- diamond-cubic Ge, gallium–lithium complex (Ga<sub>Ge</sub>–Li<sub>i</sub>), at the measured lattice, charge 0, atom: Ge with 3 Ge at 2.44 to 2.48 Å, 1 Ga at 2.47 Å and 1 Li at 2.78 Å, 2.5 Å from the defect: HSE06 ΔSCF on r2SCAN geometries (remark: such values missed their lab check; one k-point can split like atoms by about 0.3 eV) Ge 2p binding energy shift with respect to the pristine bulk -0.22 eV